DFT results

Crystal & Symmetry & System & Functional & Remark & Result \\
\hline
Mo (110), bare & - & HfCl4 adsorbed on a full inhibitor layer of pyridine (bound by pyridine → C5H4N* + ½ H2; 4.6 per nm²), less one molecule per cell,, A = 1.54 nm² per cell & transition-state theory on rev-vdW-DF2//r2SCAN+rVV10 & not checked against measurements; the inhibitors move aside, over an unknown barrier; with estimated vibrations & Arrhenius parameter E$_{a}$ of molecular desorption at 250 °C 1.09 eV; log10 of the molecular desorption rate constant in s⁻¹ at 150 °C 4.1; log10 of the molecular desorption rate constant in s⁻¹ at 250 °C 6.6; log10 of the molecular desorption rate constant in s⁻¹ at 350 °C 8.3 \\
4H-CSi & P6$_{3}$mc, #186 & Cu$_{Si}$ defect, 4H polytype, charge +1, spin 1, on the hexagonal site of Si, about C1 symmetry, nucleus: C with 3 Si at 1.88 to 1.90 Å and 1 Cu at 2.02 Å, 3.27 Å from the atom with the most spin & DFT-HSE06 & - & smallest-magnitude principal value of the ¹³C hyperfine tensor -0.69 MHz; middle principal component of the carbon-13 HFC tensor (ordered by magnitude) 4.11 MHz; A(¹³C) principal value (largest in magnitude) 11.4 MHz; core-polarization correction to the ¹³C Fermi-contact hyperfine coupling -3.31 MHz \\
initially bare bixbyite Y$_{2}$O$_{3}$(111) surface at an adsorbed HF coverage of 6.2 nm⁻² & - & removal of one surface atom as H2O(g), surface area of 1.94 nm² per cell & r2SCAN+rVV10 & not checked against measurements; a rebuilt layer, which a real surface needn't reach; an upper bound & energy required for removal at the least strongly held site found, any ligands being taken from the surface 0.83 eV \\
rearranged form of fluorinated β-Ga2O3(010), with terminal F and bridging F, after replacing 1.5 O per nm² by 2 F each & - & surface area of 1.37 nm² per cell & r2SCAN+rVV10 & - & Q$_{Bader}$ (mean, before modification) of surface Ga that ends up bonded to 1 added F 2.05 e; Q$_{Bader}$ (mean, after modification) of surface Ga bonded to 1 added F 2.10 e; initial average length of the back bonds to fluorine and oxygen left intact by the modification, for surface gallium that binds 1 of the introduced fluorine atoms 1.957 Å; average length of intact back bonds to F and O after modification, for surface Ga bonded to 1 added F 1.958 Å \\
reaction Rh(EtCp)(cod)* → Rh(cod)* + (EtCp)* on Rh(211) & - & cod: 1,5-cyclooctadiene & rev-vdW-DF2 & this method missed its lab check; the barrier may be far too high, as the path may not begin at the reactant's lowest pose & activation barrier relative to the adsorbed reactant 0.45 eV; transition-state energy referenced to the vapour-phase reactant -2.79 eV \\
low quartz (O$_{2}$Si) & - & As$_{Si}$-B$_{Si}$, charge 0, C1 symmetry, local vibrational mode: the 2nd highest of 3, in a phonon gap & DFT-r2SCAN & the structure may be metastable in r2SCAN & fraction of the mode's kinetic energy on one O atom 1.73 Å from the defect B atom 0.47; fraction of the mode's kinetic energy localized on the defect's B atom 0.14; fraction of the mode's kinetic energy on a nearby Si atom 0.12; fraction of the mode's kinetic energy on a nearby As atom 0.11; fraction of the mode's kinetic energy on one O atom 1.42 Å from the defect B atom 0.09 \\
m-HfO$_{2}$ & - & v$_{O}$-v$_{O}$, charge +1, spin 1/2, on the O site with 4 Hf at a mean 2.20 Å and the O site with 3 Hf at a mean 2.08 Å, about C1 symmetry, nucleus: O with 3 Hf at 2.05 to 2.10 Å, 3.64 Å from the atom with the most spin & r2SCAN on HSE06 geometries & in a test radical the isotropic part was over 25% off the all-electron value & ¹⁷O hyperfine coupling (A$_{xx}$ + A$_{yy}$ + A$_{zz}$)/3 -8.97 MHz; axial component of the ¹⁷O hyperfine tensor, (A∥ − A$_{iso}$)/2 -2.78 MHz \\
amorphous InGaZnO4 & - & O atom (neighbours Ga at 1.86 Å (which has 4 O), Ga at 2.04 Å (5 O), In at 2.15 Å (6 O)), defect-free, quenched sample 3, 1 eV broadening, energy scale calibrated to ZnO's measured peak & LAK with a full core hole on r2SCAN geometries & not checked against measurements; a learned potential made the glass & absolute height of the 1st of 2 peaks in the oxygen K-edge absorption spectrum 0.94 Mb; oxygen K-edge photoabsorption cross section at peak 2 of 2 0.74 Mb \\
amorphous Ga-Zn oxide (Ga:Zn = 1:1) & - & O atom (bonded to 2 Ga and 1 Zn; 3.91 Å from the defect) at interstitial H (charge -1; as a hydroxyl; nearest metals Ga at 2.3 Å, Zn at 2.5 Å, Zn at 2.8 Å, Zn at 2.9 Å and Zn at 3.0 Å) & DFT-r2SCAN & not checked against measurements; a learned potential made the glass; metals trap two of the electrons, and in HSE06 such forms are almost never as stable as charge +1; includes a lasting rearrangement of the glass; without the cell's charged background, about 0.2 eV higher per unit of positive charge; with the core hole its sign may differ & initial-state chemical shift of the O 1s binding energy from its mean in the defect-free film 0.24 eV; defect-induced initial-state shift in the O 1s binding energy of the same atom 0.24 eV \\
SiHBr2 adsorbed on Si-terminated C54-TiSi2(111) & - & - & rev-vdW-DF2 & this method missed its lab check & E$_{f}$ [HBr(g)/SiH$_{4}$(g)/H$_{2}$(g) reference] -2.41 eV \\
gas-phase dissociation SiMeI → SiMe + I & - & - & B2GP-PLYP-D3(BJ)//ωB97X-D3(BJ) & not checked against measurements & bond dissociation energy at 0 K 3.07 eV \\
intermediate of the gas-phase ligand exchange Mo(N(CH3)2)4 + BH3 → MoH(N(CH3)2)3 + BH2N(CH3)2 & - & on the singlet surface, new bonds made with the old ones still present & r2SCAN-D4//ωB97X-D3(BJ) (ωB97X-V for some structures) & not checked against measurements & 298 K enthalpy referenced to the isolated reactants -197.3 kJ mol⁻¹ \\
S at the Σ7 symmetric tilt GB with (321) boundary plane and [$\bar{1}$11] rotation axis in fcc Cu & - & solute coverage of one atom per 0.96 nm² & RPBE & the same calculation in r2SCAN missed its lab check & minimum segregation energy over all sites, relative to a substitutional site in bulk Cu (negative if bound) -0.91 eV \\
polar orthorhombic (Pca21) Hf$_{0.5}$Zr$_{0.5}$O$_{2}$ with Nb on 12.5% of the cation sites and N on 6.25% of the anion sites & - & 0 GPa, one Hf$_{14}$Zr$_{14}$Nb$_{4}$O$_{60}$N$_{4}$ quasirandom supercell, lowest of the unconstrained ferroelectric switching paths found, 32 formula units & r2SCAN+rVV10 & not checked against measurements & ΔE$_{sw}$ (switching barrier) 50.3 meV per formula unit \\
NH$_{3}$ adsorbed on H-terminated Si(110), with one H on each top Si atom & - & adsorbed as the whole molecule, 0.80 per square nanometre & rev-vdW-DF2//r2SCAN+rVV10 & not checked against measurements & adsorption energy E$_{ads}$ (negative = exothermic) -0.15 eV \\
reaction Ru(acac)3* → Ru(CH3C(O)CHC(CH2)O)(acac)2* + H* on Ru(0001) precovered with 5.0 H per nm² & - & 1.59 nm² cell, acac: acetylacetonate & harmonic transition-state theory on rev-vdW-DF2 & this method missed its lab check on clean surfaces' barriers; the search may have missed a lower arrangement of the layer; any barrier to entering the layer is left out; may be too fast, as any rise to the separated fragments isn't counted & log10 of the reactive uptake coefficient at 300 °C, excluding site blocking by the layer 0.0 \\
W (110), bare & - & reaction [S]* + Mo(PhEt)2 → [S]Mo(PhEt)* + PhEt (Mo(PhEt)2 = bis(ethylbenzene)molybdenum) at a full inhibitor layer of butanethiol (bound by BuSH → C4H9* + S* + ½ H2; 2.7 per nm²), lateral cell area 1.48 nm², under 10 Pa of gas & transition-state theory on rev-vdW-DF2//r2SCAN+rVV10 & not checked against measurements; from a constrained structure, not a true saddle; with estimated vibrations & base-10 logarithm of the unimolecular rate constant from the adsorbed state in s⁻¹ at 250 °C -9.6 \\
splitting of surface-bound SiClOCH(CH$_{2}$N(CH$_{3}$)$_{2}$)(CH$_{3}$) into surface-bound SiOCH(CH$_{2}$N(CH$_{3}$)$_{2}$)(CH$_{3}$) and one chlorine adatom on the NiSi(111) face terminated by both nickel and silicon & - & - & optB88-vdW//rev-vdW-DF2 & the same calculation in rev-vdW-DF2 missed its lab check & activation barrier relative to the adsorbed reactant 0.53 eV \\
D023-ZrGa3 & I4/mmm & r2SCAN structure & LAK + Boltzmann transport with a constant relaxation time & the same calculation in r2SCAN missed its lab check on Hall coefficients for a constant mean free path; so anisotropic that a polycrystal's value can lie far from the mean & ordinary R$_{H}$ at 295 K (H ∥ a, low-field limit, negative if electron-like) -4.40 ×10⁻¹⁰ m³/C; 295 K low-field ordinary Hall coefficient (B along c, electrons negative, holes positive) -2.06 ×10⁻¹⁰ m³/C; direction-averaged initial slope dρ_H/dB of the ordinary Hall resistivity at 295 K (negative if electron-like) -3.62 ×10⁻¹⁰ m³/C \\
wurtzite ZnO & P63mc & Cu on Zn's site next to a vacancy of Zn, charge +1, spin 2, about C1 symmetry, nucleus: O with 3 Zn at 2.00 to 2.02 Å, 3.87 Å from the atom with the most spin & DD-PBE0 on HSE06 geometries & the ground state is unsure; sensitive to the k-mesh & ¹⁷O hyperfine coupling (A$_{xx}$ + A$_{yy}$ + A$_{zz}$)/3 -12.9 MHz; axial component of the ¹⁷O hyperfine tensor, (A∥ − A$_{iso}$)/2 -31.0 MHz; ¹⁷O quadrupolar coupling constant C$_{Q}$ -12.9 MHz; spin density integrated over the atom's Voronoi cell 0.836 electrons \\
AsB & F$\bar{4}$3m, #216 & [110] tensile deformation with full transverse and shear relaxation & DFT-r2SCAN & - & transverse strain perpendicular to the loading direction and to [001] at 1% tensile strain 0.0 %; transverse strain perpendicular to the loading direction and to [001] at 2.5% tensile strain 0.0 %; transverse strain perpendicular to the loading direction and to [001] at 5% tensile strain -0.1 %; transverse strain perpendicular to the loading direction and to [001] at 7.5% tensile strain -0.1 %; transverse strain perpendicular to the loading direction and to [001] at 10% tensile strain -0.1 %; transverse strain perpendicular to the loading direction and to [001] at 12.5% tensile strain -0.1 % \\
CoAl & Pm-3m & slip by 1/2[1-11] on (110), under 2% tensile biaxial strain in the plane & DFT-r2SCAN & - & slip vector magnitude 2.494 Å \\